Computed values

Crystal & Case & Theory & Remark & Result \\
\hline
defect complex of C_O and H near the interface of amorphous Al2O3 on amorphous InGaZnO4 & 6.3 angstroms inside the InGaZnO4 (amorphous) from interface 2 & HSE06 hybrid DFT & one site in one model; a metastable level; the glass itself may hold the carrier; includes a wider rearrangement of the stack; its depth differs with its charge; this method missed its lab check & transition level above valence band of amorphous InGaZnO4 (+3/+2) 1.92 eV; transition level above valence band of amorphous InGaZnO4 (+2/+1) 1.80 eV \\
V_Si–3H near the a-SiO2/a-InGaZnO4 interface & 1.8 angstroms inside the SiO2 (amorphous) from interface 1 & HISS & one site in one model; includes a wider rearrangement of the stack; the same calculation in HSE06 missed its lab check & transition level above valence band of amorphous InGaZnO4 (+3/+1) 1.29 eV \\